{"formula": "GB diffusion of Ti in the Σ5 (310)[001] symmetric tilt GB of fcc Ir", "xc": "PBEsol", "remark": "the same calculation in r2SCAN missed its lab check", "energy difference between substitutional Ti and the most stable state of Ti there [eV]": 0.00, "energy of the Ti–vacancy complex on Ir sites above the most stable Ti configuration there [eV]": 1.65, "interstitial or interstitialcy Ti defect energy, with the most stable Ti state there as zero [eV]": 1.54}
{"formula": "product complex of the gas-phase protolysis Rh(hfac)(CO)2 + HI → RhI(CO)2 + Hhfac", "case": "singlet; Hhfac: hexafluoroacetylacetone (enol), hfac: hexafluoroacetylacetonate", "xc": "PW6B95-D3(BJ)//ωB97X-D3(BJ)", "remark": "not checked against measurements", "ΔH_298 with respect to the isolated reactants [kJ mol⁻¹]": -31.5}
{"formula": "XeF2 adsorbed on Si(100)-(2×1), with one NH2 and one H on each dimer, and every NH2 on the same side of the row", "case": "coverage 0.85 per nm², reacted: split into Xe (unbound) and 2 × F (on Si), 2 Xe-F bonds opened", "xc": "r²SCAN+rVV10", "remark": "not checked against measurements; other products may be lower", "reactive adsorption energy relative to the gas-phase molecule (negative = exothermic) [eV]": -6.95}
{"formula": "copper (Cu)", "sg": "Fm-3m", "case": "Ag-S pair (Ag on Cu's site and S on Cu's site), 4.38 Å pair in a 108-site cell, parent sites 4.37 Å apart, 2 host atoms common to both first shells", "xc": "r2SCAN", "nearest S–Cu separation [Å]": 2.53, "distance of the sulfur atom from its nominal lattice position [Å]": 0.01}
{"formula": "Al impurity at the Sigma 11 (113) symmetric tilt boundary about [1-10] in fcc Au", "case": "lowest-energy site, one solute atom per 0.71 nm²", "xc": "r2SCAN", "d_min(Al-Au) at the Al solute [Å]": 2.58, "Bader charge of solute Al [e]": 1.91, "Voronoi volume of the Al solute [Å3]": 16.5}
{"formula": "amorphous SiO2 with a surface OH density of 4.1 nm⁻²", "case": "band of the bend of CH bonded to two C and Ru (mixed with the C-C stretch of CH bonded to two C and Ru; the highest in wavenumber of 4 such; 2 modes per cell) at the reacting site before the step O-H* + O-Ru(C5H5)* → (O)2Ru* + CpH (earlier: RuCp2 binds at O-H and loses Cp as CpH), slab model with a cell area of 1.5 nm²", "xc": "rev-vdW-DF2", "remark": "such values missed their lab check in r2SCAN+rVV10; one small patch, and a learned potential made the glass", "ω_harm (intensity-weighted mean) [cm⁻¹]": 1383}
{"formula": "amorphous oxide with a metal composition of In:Ga:Zn = 1:4:1", "case": "O atom (bonded to 2 Ga and 1 Zn; 3.02 Å from the defect) at an O vacancy holding one H (charge +1; as H on metal; the missing O was bonded to 1 In and 2 Ga; nearest metals Ga at 2.1 Å, In at 2.5 Å, Ga at 2.6 Å, Ga at 3.2 Å and Ga at 3.4 Å)", "xc": "LAK on r²SCAN geometries", "remark": "such values missed their lab check; a learned potential made the glass", "oxygen-17 quadrupolar coupling C_Q [MHz]": 4.50}
{"formula": "Zr(C2H5)Cl3 on Al-terminated D0₂₃-ZrAl3(110)", "xc": "rev-vdW-DF2", "Bader charge on the adsorbate (net) [e]": -1.52, "change in work function due to adsorption of one adsorbate per 1.47 nm² [eV]": -0.04, "highest adsorbate normal-mode frequency (harmonic approximation) [cm⁻¹]": 3002}
{"formula": "beta-trisilicon tetranitride", "case": "complex of hafnium substituting for silicon and an interstitial oxygen atom, spin magnetic moments of 1 and 0 μB in charge states -1 and -2, respectively, metastable in charge state -1", "xc": "HISS", "remark": "one charge is never the lowest (negative U); such barriers missed their lab check, and real ones can be far lower", "height of the crossing point above the initial-state minimum in the configuration coordinate diagram, electron capture at q = -1 [eV]": 2.31, "Marcus barrier for electron capture in charge state -1 [eV]": 2.47, "hole capture barrier from Marcus theory (initial charge state -2) [eV]": 0.49}
{"formula": "rutile SnO2", "sg": "P42/mnm", "case": "vanadium (V, which isn't a vacancy) on Sn's site, net spin 1 μB at charge +2 and 0 μB at charge +1", "xc": "HSE06", "mass-weighted atomic displacement between the relaxed +2 and +1 charge states [amu^½ Å]": 3.72, "largest atomic displacement between the +2 and +1 charge states [Å]": 0.27}
{"formula": "aqueous-phase HCl attack cleaving the Ge–N linkage of the GeF3-NH2 cluster representing an oxidized germanium nitride surface", "case": "associative reaction path, 1 M etchant as a preformed complex, 3 added explicit waters", "xc": "DLPNO-CCSD(T)/CBS//B3LYP-D4 plus ωB97M-V/SMD solvation", "remark": "this method missed its lab check; in ωB97M-V/SMD it lies below a neighboring minimum, so is no barrier from that side", "relative free energy of the second transition structure (H transfer) at 25 °C, with the sum of the isolated reactants set to zero [kJ mol⁻¹]": -14.2}
{"formula": "diffusion of the pair of substitutional As and a vacancy on Si sites in bulk tetragonal WSi2", "xc": "r2SCAN", "remark": "this method missed its lab check", "diffusion barrier [eV]": 1.00}
{"formula": "H at the Σ5 (310)[001] symmetric tilt grain boundary in fcc Al", "case": "0.99 solute atoms per nm²", "xc": "r2SCAN", "remark": "this method missed its lab check", "minimum segregation energy over all sites, relative to the most stable bulk Al site (negative if bound) [eV]": -0.37}
{"formula": "bare TiN(100)", "case": "C atom (bonded to H and 2 C; one of 3 alike) of intact adsorbed MgCp2, coverage 0.86 per nm²", "xc": "r²SCAN+rVV10", "remark": "partly dissociated, with a bond stretched by over 18%", "d(C–H) [Å]": 1.08, "min. C-C bond distance [Å]": 1.40, "d_max(C–C) [Å]": 1.42, "vertical distance above the highest heavy atom of the adsorbate-free surface [Å]": 2.7}
{"formula": "reaction Ti(N(CH3)2)4* + H* → Ti(N(CH3)2)3* + HN(CH3)2* on Si/Ti-terminated C54-TiSi2(131) (axes a < b < c)", "xc": "r²SCAN+rVV10//rev-vdW-DF2", "remark": "this method puts whole depositions too far uphill", "reaction energy for separately adsorbed reactants and products [eV]": -1.89}
{"formula": "wurtzite gallium mononitride", "sg": "P63mc", "case": "complex of indium substituting for gallium and manganese substituting for gallium, charge 0, spin 2, about Cs symmetry, nucleus: Mn with 4 N at 1.92 to 2.03 Å, part of the defect and with the most spin", "xc": "HSE06", "remark": "not checked against measurements", "nuclear quadrupole coupling constant of ⁵⁵Mn [MHz]": 55.4, "EFG asymmetry parameter η": 0.88}